Ta₃BN (Pnma) was studied in DFT-r2SCAN, where its average volume per atom equals 12.5 Å3/atom.
Within DFT-HSE06, Rb₂Zn₃S₄ (Ibam) is found to have a calculated band gap of 3.92 eV.
Within DFT-r2SCAN, ordered Mg₀.₂Cd₀.₈Te₀.₂Se₀.₈ (I4̄m2) is found to have an average volume per atom of 29.5 Å3/atom.
Within DFT-PBE, AlOF (Pmmn) is found to have an average volume per atom of 11.6 Å3/atom.
Within a constant relaxation time in r²SCAN with spin-orbit coupling, ZnGaSbTe (P3m1) (temperature: 300, doping: 20) is found to have an n-type Seebeck coefficient S (CRTA, n = 10²⁰ cm⁻³, T = 300 K) of -54 μV/K and a thermopower at 300 K for hole doping of 10²⁰ cm⁻³ within the constant scattering time approximation of 40 μV/K.
K₂UTcO₆ (P1̄) was studied in DFT-r2SCAN, where its crystal density equals 5.31 g/cm³, its energy above the convex hull of competing phases equals 110 meV atom⁻¹ and its energy of cohesion equals 5.46 eV/atom.
Li₃Ta₂S₄Cl (R3̄m) was studied in DFT-HSE06, where its calculated smallest direct band-gap energy E_g,dir equals 2.02 eV.
Within DFT-r2SCAN, Ti₂CoB₂ (Cmmm) is found to have a bulk elastic modulus of 209 GPa.
Within DFT-r2SCAN, Nb₅O₁₁ (P4̄m2) is found to have a crystal density of 4.90 g/cm³, an energy above the convex hull of competing phases of 85 meV atom⁻¹, an energy of cohesion of 6.72 eV/atom and a DOS at the Fermi level of 0.36 per eV per atom.
H₂OI₃Cl (P2₁) was studied in PBE+D3, where its net spin moment equals 0.00 Bohr magnetons per atom.
Within r²SCAN+D3, BaZn₂BiSb (Pnma) is found to have an average volume per atom of 28.3 Å3/atom.
Within r²SCAN+U, CrSiO₃ (Pnma) is found to have an average volume per atom of 11.0 Å3/atom.